AlBe2LiC2 [R3m] / r2SCAN / enthalpy of formation -0.12 eV atom⁻¹
KCs2SbF6 [R3] / r2SCAN / enthalpy of formation -2.81 eV atom⁻¹
titanium oxyfluoride [P2/m] / r2SCAN / enthalpy of formation -3.53 eV atom⁻¹
BaAlGe [P63/mmc] / r2SCAN+rVV10 / enthalpy of formation -0.59 eV atom⁻¹